formula  system  theory  remark  result
metal-ferroelectric-metal stack of (001)-oriented P4mm BaTiO3 and Pt(001) electrodes at zero bias  17 cation planes, BaO termination, fcc Pt electrodes adopting the film's in-plane lattice, abrupt single-domain model  self-consistent HSE06 on r²SCAN+rVV10 geometries  the same calculation in HSE06 missed its lab check; a hybrid is unreliable in the metal  electron barrier height for polarization directed away from the interface 1.16 eV; EC − EF at the interface that the polarisation points towards 1.64 eV; hole barrier Φh at the interface with negative bound polarization charge 2.18 eV; hole SBH at the interface on the head side of the polarization vector 1.70 eV
FE PbTiO3 (tetragonal, P4mm, (001) orientation) between the Ru-terminated faces of two RuAl(001) electrodes shorted together  16 cation planes, lower termination TiO2, upper termination PbO, CsCl-structured RuAl electrodes epitaxially strained to the film, no intermixing, single domain, P toward the lower interface  HSE06 band edges on the r²SCAN+rVV10 line-up  this method missed its lab check; the electrode is strained by up to 8.0%; carriers spilled into the film in r2SCAN+rVV10, so barriers and fields reflect a pinned band edge, not the interface  electron barrier height for polarization directed away from the interface 0.81 eV; EC − EF at the interface that the polarisation points towards 0.24 eV; hole barrier Φh at the interface with negative bound polarization charge 2.11 eV; hole SBH at the interface on the head side of the polarization vector 2.68 eV
wurtzite Al0.67Sc0.33N(0001) thin-film capacitor with its top and bottom Pt(111) electrodes shorted together  film 8 cation layers thick, zigzag-chain ordering of the rarer cation, fcc Pt coherently strained to the film, abrupt monodomain model, top electrode's interface-facing metal layer fully substituted by Ta, P pointing toward the bottom interface  TASK on r²SCAN+rVV10 geometries  the same calculation in HSE06 missed its lab check; an electrode reconstructed  electron barrier height for polarization directed away from the interface 1.11 eV; EC − EF at the interface that the polarisation points towards 2.76 eV; hole barrier Φh at the interface with negative bound polarization charge 2.94 eV; hole SBH at the interface on the head side of the polarization vector 1.29 eV
a shorted capacitor of tetragonal (P42/nmc) HfO2 (100) between RuAl(110) electrodes  8 cation planes thick, clamped to the polar phase's lattice, pseudocubic indices, fourfold axis in the plane along the polar phase's long axis, CsCl-type RuAl strained to fit the film, abrupt single-domain model  RPBE on r²SCAN+rVV10 geometries  the same calculation in HSE06 missed its lab check; the film's middle turned polar  (φn,top + φn,bottom)/2 1.42 eV; p-type SBH (average of both contacts) 3.16 eV